Simulation summary

DD-r2SCAN gives Al-site Ge neighboring a missing O atom (Ge_Al–V_O) in alpha-Al2O3 (R-3c, No. 167) (total magnetic moment 0 μB for q = +1 and 1 μB for q = 0) a total mass-weighted distortion ΔQ (+1/0) of 2.02 amu^½ Å and a largest shift in atomic position between the relaxed +1 and 0 charge states of 0.19 Å. DD-r2SCAN predicts that F on C's site next to a vacancy of C in 4H-SiC (P63mc) (on the hexagonal site of C and the quasi-cubic site of C, net spin 1 μB at charge +2 and 0 μB at charge +1, in a metastable form at charge +2) (remark: it has rearranged away from the named sites) has a total mass-weighted distortion ΔQ (+2/+1) of 2.03 amu^½ Å and a largest shift in atomic position between the relaxed +2 and +1 charge states of 0.23 Å.